Compound; Symmetry; Method; CIELAB lightness; CIE a*; b*; Chroma (C*_ab)
La-Pt-Sn compound La3Pt4Sn4; Immm, #71; DFT (r2SCAN); 69; 0.00; 3; 3
MgZr3Zn4; I4/mmm; DFT (r2SCAN); 78; -1; 1; 2
Pd-Au-In compound Pd2Au3In2; C2/m, #12; DFT (r2SCAN); 79; 5; 6; 8
Sr-Ag-In-Sn compound Sr2Ag3In4Sn; P-4m2, #115; DFT (r2SCAN); 80; -1; 0.00; 1
Sr2Pd4InSi3 (strontium palladium indium silicide); P-4m2, #115; DFT (r2SCAN); 86; -4; 11; 12
Ag-Au-Zn compound AgAu12Zn3; P4/mmm, #123; DFT (r2SCAN); 84; 15; 16; 22
CaPdAg4; F-43m; DFT (r2SCAN); 82; 0.00; 12; 12
Ni-Ru-Pt-Al compound NiRu2PtAl4; R-3m, #166; DFT (r2SCAN); 74; -2; 5; 5
Mg-Ga compound Mg4Ga; Imma, #74; DFT (r2SCAN); 94; 0.00; -1; 1
W-Ir-Zn compound WIrZn; P4/nmm, #129; DFT (r2SCAN); 80; -3; 0.00; 3
AuSn4Te5; I4/mmm; r2SCAN+rVV10; 89; 1; 4; 4
Sr-Ag-Al compound Sr3Ag8Al3; C2/m, #12; DFT (r2SCAN); 84; 0.00; 3; 3
La2Au3SnGe4; P-4m2; DFT (r2SCAN); 81; 2; 1; 2
YPt4Ag; F-43m; DFT (r2SCAN); 79; 2; -6; 6
Sc4AsS4; I4/m, #87; DFT (r2SCAN); 62; -5; 1; 5
Ru3Pt5; P4/mmm; DFT (r2SCAN); 89; 0.00; 1; 1